First-principles data

Q: What does HSE06 ΔSCF on r2SCAN geometries give for a Zn atom (neighbours O at 1.92, 1.95 and 1.97 Å; H at 1.71 Å; nearest metal In at 2.90 Å; 1.71 Å from the defect) at interstitial H (charge -1; as H on metal; nearest metals Zn at 1.7 Å, In at 1.9 Å, Ga at 2.9 Å, In at 3.1 Å and Ga at 3.5 Å) in a-InGaZnO4 obtained at a quenching rate of 270 K ps⁻¹ (remark: not checked against measurements; a learned potential made the glass; usually not the lowest form at this charge; includes a lasting rearrangement of the glass; without the cell's charged background, about 0.2 eV higher per unit of positive charge)?
A: The EB(Zn 2p) − ⟨EB(Zn 2p, defect-free film)⟩ is -0.39 eV.